Computed values

## alpha-Al2O3 (R-3c), In on Al's site, charge -1, spin 1/2, about C3 symmetry, nucleus: O with 4 Al at 1.80 to 2.03 Å, 4.23 Å from the atom with the most spin, mean of 3 alike
r²SCAN on HSE06 geometries results
remark: this charge is never the stable one
Voronoi atomic spin population ρ: 0.005 electrons

## NiAl (110) surface, bare before adsorption, with 13.0 × 10¹⁴ Br atoms/cm² adsorbed, reaction HBr(g) → Br(surface) + 1/2 H2(g), 0.92 nm² cell
RPBE//r²SCAN+rVV10 results
remark: r2SCAN+rVV10 missed its lab check; a rebuilt layer, which a real surface needn't reach
cumulative average reaction energy up to this coverage, starting from zero: -0.61 eV

## a-InGaZnO₄ (cooling rate 3 K/ps), Zn atom (bonded to 4 O at 1.91 to 2.14 Å), defect-free, quenched sample 7
r²SCAN with semicore states results
remark: such values missed their lab check; a learned potential made the glass
C_Q(⁶⁷Zn): -21.5 MHz

## β-trisilicon tetranitride (P6₃/m, hexagonal), iron substituting for silicon (FeSi), charge -1, spin 5/2, about Cs symmetry, nucleus: Si with 4 N at 1.69 to 1.75 Å, 3.11 Å from the atom with the most spin, mean of 2 alike
HSE06 results
Voronoi atomic spin population ρ: 0.015 electrons
PAW-sphere s spin population of the atom: 0.001 electrons
l = 1 component of the spin population in the atom's PAW sphere: 0.004 electrons
atomic d spin population ρd (PAW sphere): 0.006 electrons